{"compound": "CrTiCO", "space_group": "Cm, no. 8", "system": "lattice parameters set to CrTiCN values", "method": "GGA-PBEsol", "density of states within about 0.4 eV of the Fermi energy [states/eV per atom]": 0.619, "largest on-site spin moment [Bohr magnetons]": 1.121}
{"compound": "In2AlP2As", "space_group": "P3m1, no. 156", "method": "GGA-PBE", "hole effective mass m_h* harmonically averaged over directions [m0]": 0.150, "Hill shear modulus [GPa]": 33.71, "modulus of elasticity (Hill average) [GPa]": 85.62, "second-order elastic constant C11 [GPa]": 113.5, "second-order elastic constant C12 [GPa]": 39.68}
{"compound": "ordered Sn0.5Si0.5Se2", "space_group": "C2, no. 5", "system": "(010) plane strained biaxially by -4.5%", "method": "GGA-PBE", "strain energy [meV atom⁻¹]": 10.16, "⟨σ_∥⟩ (tension positive) [GPa]": -1.111}
{"compound": "ordered Cd0.5Zn0.5Ga2O4", "space_group": "F-43m, no. 216", "system": "+1.2% [110] uniaxial strain", "method": "GGA-PBEsol", "electron effective mass [m0]": 0.21}
{"compound": "Ba2OS", "space_group": "R-3m, no. 166", "system": "(0001) plane strained biaxially by -1%", "method": "GGA-PBEsol", "remark": "without LO-TO splitting", "highest phonon wavenumber at q = 0 (without LO–TO splitting) [cm^-1]": 296}
{"compound": "ordered HgS0.5Te0.5", "space_group": "Pmmn, no. 59", "method": "DFT-LDA", "density of states within about 0.2 eV of the Fermi energy [states/eV per atom]": 0.440}
{"compound": "AuAl5S8", "space_group": "F-43m", "method": "PET-OMat-S+D3(BJ) (machine-learned potential)", "cell volume per atom [A^3/atom]": 18.1}
{"compound": "ordered Mg0.5Cd0.5C6", "space_group": "P6/mmm, no. 191", "system": "under an applied pressure of 15 GPa", "method": "GGA-PBEsol", "cell parameter a [Å]": 4.253, "c lattice constant [Å]": 8.473, "density ρ [g/cc]": 3.514, "average nearest-neighbour interatomic distance [Å]": 1.571, "shortest center-to-vertex distance in the Mg coordination polyhedron [Å]": 2.270, "d_max from Mg to its first coordination shell [Å]": 2.270}